Simulation summary

Si: silicon with 1 C and 2 N added, and 1 Si removed, structure 4c6c17
functional: PBEsol
E − E_initial: -3.33 eV